First-principles data

La$_{3}$Ca$_{3}$AsP$_{2}$S$_{3}$ in Cm by PET-MAD-S 1.6 (machine-learned potential) => shear modulus (Hill average) 37.35 GPa, Young's modulus (Hill average) 91.57 GPa, highest zone-centre vibration of the computed cell 257.6 cm⁻¹, energy of mixing from CaLaAsS and CaLaPS in the R3m structure -0.502 meV/atom, Poisson's ratio (Hill average) 0.226, longitudinal speed of sound in a polycrystal 5.095 km/s
SnZr$_{2}$Al in I4/mmm by DFT (r2SCAN) => density 6.608 g/cm³, mean distance to the nearest neighbour 3.075 Å, lattice constant a 4.361 Å, lattice constant c 8.672 Å, mean distance from the Al site to its 12 nearest neighbours 3.078 Å
V$_{2}$HfC$_{2}$ in R-3m by DFT-PBEsol => phonon-limited resistivity at 300 K 30 μΩ cm
Pt5In in P-62m by LDA (VWN) => density of states within about 0.2 eV of the Fermi level 1.082 states/eV per atom